AlGe2InSr (P3m1, trigonal), Sn atom occupying an Al lattice site (Sn_Al), site fraction 1/9
functional: r2SCAN meta-GGA
substitution energy E_sub: 0.65 eV

BaPbZr2O6 (Cm), S substituting for O (site 4 of 4), 1 in 18
functional: r2SCAN meta-GGA
substitution energy E_sub: 3.64 eV

SrNiGe3 (I4mm), Co substituting for Ni, 1 in 5
functional: r2SCAN+rVV10
substitution energy E_sub: 0.51 eV

Ca2HfSb4Zr (P2/m, monoclinic), As atom occupying a Sb lattice site (As_Sb) (next to 3 Ca, 1 Hf and 2 Zr), site fraction 1/16
functional: PET-OMat-S (machine-learned potential)
substitution energy E_sub: -0.68 eV

Ti3Sn (Pm-3m), Zr substituting for Sn, 1 in 8
functional: r2SCAN-L
remark: doubtful: it includes the strain energy of another functional's geometry
substitution energy E_sub: 1.34 eV

AlAs4Ga7P4 (P3m1, trigonal), Ge atom occupying an As lattice site (Ge_As) (site 4 of 4), site fraction 1/12
functional: PBEsol+D3
substitution energy E_sub: 1.13 eV

CN4Ta3V2 (P-6m2, hexagonal), Ti atom occupying a Ta lattice site (Ti_Ta) (site 1 of 2), site fraction 1/12
functional: r2SCAN meta-GGA
substitution energy E_sub: -0.38 eV

BaH2At (Cm), Se substituting for At (22-fold site), 1 in 8
functional: HSE06 hybrid DFT
remark: doubtful: it includes the strain energy of another functional's geometry
substitution energy E_sub: 2.45 eV

Cu3Au-type MnNi3, vanadium atom occupying a Mn lattice site, site fraction 1/8
functional: DFT (PBEsol)
substitution energy E_sub: -0.82 eV

Nb3V2C2N3 (P3m1), Zr substituting for Nb (site 1 of 3), 1 in 12
functional: PET-OMAD-S (machine-learned potential)
substitution energy E_sub: 0.38 eV

Mo (Im-3m, cubic), substitutional Ce (Ce_Mo), site fraction 1/32
functional: MACE-MPA-0 (machine-learned potential)
substitution energy E_sub: 1.39 eV

B2InO6Sr (R-3, rhombohedral), Ge atom occupying a B lattice site (Ge_B), site fraction 1/8
functional: r2SCAN+SOC
remark: doubtful: it includes the strain energy of another functional's geometry
substitution energy E_sub: 1.18 eV

Zn3PBrI2 (Pm), Ge substituting for P, 1 in 4
functional: DFT (PBEsol)
remark: doubtful
substitution energy E_sub: 2.06 eV

Mo2V2S3Se5 (P3m1), Fe substituting for V (next to 6 Se), 1 in 6
functional: DFT-LDA
remark: doubtful: it includes the strain energy of another functional's geometry
substitution energy E_sub: 0.67 eV

Ag2In2Se3Te (C2, monoclinic), Ga atom occupying an In lattice site (Ga_In), site fraction 1/8
functional: PET-OMat-S (machine-learned potential)
substitution energy E_sub: -0.02 eV

chalcostibite CuS2Sb, C atom occupying a S lattice site (C_S) (3-fold site), site fraction 1/16
functional: DFT-LDA
remark: doubtful: it includes the strain energy of another functional's geometry
substitution energy E_sub: 4.45 eV

In3MgSc4 (Pmma, orthorhombic), Zr atom occupying a Sc lattice site (Zr_Sc) (site 2 of 2), site fraction 1/16
functional: r2SCAN+SOC
substitution energy E_sub: 0.37 eV

rocksaline MgMoN2, Cd atom occupying a Mg lattice site (Cd_Mg), site fraction 1/8
functional: r2SCAN+rVV10
remark: doubtful: it includes the strain energy of another functional's geometry
substitution energy E_sub: 4.41 eV

wolframite-type MoNiO4, Rh atom occupying a Ni lattice site (Rh_Ni), site fraction 1/4
functional: r2SCAN+rVV10
remark: not the ground state
substitution energy E_sub: 1.49 eV

stannite-type CdCu2SiTe4, Bi atom occupying a Te lattice site (Bi_Te), site fraction 1/16
functional: r2SCAN+SOC
remark: doubtful: it includes the strain energy of another functional's geometry
substitution energy E_sub: 1.31 eV

alpha-AuTi, As atom occupying an Au lattice site (As_Au), site fraction 1/16
functional: HSE06 hybrid DFT
substitution energy E_sub: -0.07 eV

TiW2 (Fd-3m, cubic), Hf atom occupying a Ti lattice site (Hf_Ti), site fraction 1/8
functional: SCAN
remark: doubtful: it includes the strain energy of another functional's geometry
substitution energy E_sub: -0.45 eV

hexagonal ZrO (P-62m), Co substituting for Zr (3-fold site), 1 in 18
functional: r2SCAN meta-GGA
substitution energy E_sub: 4.86 eV

C4SiTaZr2 (P3m1, trigonal), P atom occupying a Si lattice site (P_Si), site fraction 1/4
functional: DFT (PBEsol)
substitution energy E_sub: 1.27 eV

ordered In0.75Al0.25As (R-3m, rhombohedral), Sn atom occupying an In lattice site (Sn_In) (site 2 of 2), site fraction 1/12
functional: DFT (PBEsol)
substitution energy E_sub: -0.10 eV

AlB2-type B2Mn, Pd atom occupying a Mn lattice site (Pd_Mn), site fraction 1/8
functional: SevenNet-0 (machine-learned potential)
remark: not the ground state
substitution energy E_sub: 1.55 eV

Al2BiP (I-42d, tetragonal), O atom occupying a P lattice site (O_P), site fraction 1/8
functional: r2SCAN+rVV10
substitution energy E_sub: -1.03 eV

HfAsO4F (C2/m), Cl substituting for O (site 1 of 3), 1 in 16
functional: r2SCAN meta-GGA
substitution energy E_sub: 3.02 eV

YScIn6 (P4/mmm), Ge substituting for In (next to 8 In and 4 Y), 1 in 24
functional: SevenNet-0 (machine-learned potential)
substitution energy E_sub: -0.06 eV

F2Sr2Te2Zn (P-4m2, tetragonal), Co atom occupying a Zn lattice site (Co_Zn), site fraction 1/4
functional: DFT (PBEsol)
substitution energy E_sub: 1.65 eV

Mo6NaSe8 (R-3, rhombohedral), P atom occupying a Se lattice site (P_Se) (next to 4 Mo), site fraction 1/16
functional: HSE06 hybrid DFT
remark: doubtful: it includes the strain energy of another functional's geometry
substitution energy E_sub: 0.69 eV

BaCa3Ir (R-3m), Cs substituting for Ba, 1 in 7
functional: r2SCAN+SOC
remark: doubtful: it includes the strain energy of another functional's geometry
substitution energy E_sub: 0.64 eV